DFT results

* Ca6ZrSe8 in Fm-3m, (210) surface, ending in Se over Ca2ZrSe2, from the bulk band edges: HSE06 hybrid DFT CBM depth below vacuum 3.29 eV
* (001)-oriented monoclinic C4H4BrCsN2O3 surface in P21/c, outermost layer H, subsurface O, from the bulk band edges: HSE06 hybrid DFT ionisation energy 6.34 eV
* tetragonal BaMgBiF in P4/nmm, Al atom occupying a Mg lattice site: r2SCAN+rVV10 with HSE06 band edges (+1/0) donor level above the valence band 1.48 eV, (+1/0) donor level below the conduction band 0.02 eV
* (100)-oriented orthorhombic Mg2Si surface in Pnma, outermost layer Mg, subsurface Mg and 2 Si: r2SCAN meta-GGA isotropic part of the surface stress tensor (positive for tension) 0.4 N/m
* orthorhombic BaThBr6 in Pmma, native Br interstitial: r2SCAN+rVV10 with HSE06 band edges zero-phonon line for electron capture in charge state 0 2.63 eV, relaxation energy for electron capture in charge state 0 0.95 eV, average vibrational quantum for electron capture by a centre of charge 0 23 meV, Huang–Rhys factor (lower bound) for electron capture in the 0 charge state 40.6, classical barrier height E_b for radiationless electron capture at defect charge 0 0.75 eV, PL peak position for radiative electron capture by the 0 charge state 1.68 eV
* Ca6Sn2Ge in P-62m, (11-21) surface, ending in 2 Sn over 2 Ca: r2SCAN meta-GGA WF 3.79 eV
* NaPbB5O9 in P21/c, F on O's site, site 4e at 0.33 0.65 0.07: r2SCAN with HSE06 band edges (remark: further charges may be stable) number of unpaired electrons per defect of charge +1 0.00, number of unpaired electrons per defect of charge 0 1, number of unpaired electrons per defect of charge -1 0.00
* (001)-oriented tetragonal Mg2MnRh5B2 surface in P4/mbm, outermost layer Mn (out of Mg2MnB2), subsurface 5 Rh and, on the other side, outermost layer Mg2B2 (out of Mg2MnB2), subsurface 5 Rh: r2SCAN meta-GGA γ_avg 2.51 J/m^2, isotropic part of the mean tensile surface stress 1.7 N/m
* (001)-oriented tetragonal Ti4NbC4 surface in I4/m, outermost layer Ti4NbC4, subsurface Ti4NbC4: r2SCAN meta-GGA isotropic part of the surface stress tensor (positive for tension) 3.8 N/m
* (010)-oriented orthorhombic SrSiO3 surface in P212121, outermost layer O, subsurface O: r2SCAN meta-GGA filled surface-state position with respect to the VB maximum 1.68 eV, unoccupied surface-state depth (E_c − E_ss) 0.64 eV, isotropic part of the surface stress tensor (positive for tension) -0.5 N/m
* Zr3O in R32, (0001) surface, ending in 3 Zr over O: r2SCAN meta-GGA WF 4.28 eV
* Gd0.5Y0.5VO3 in Pnma, random alloy: r2SCAN+U average magnitude of the local Gd spin moment (atomic spheres) 6.83 Bohr magnetons, average magnitude of the local V spin moment (atomic spheres) 1.52 Bohr magnetons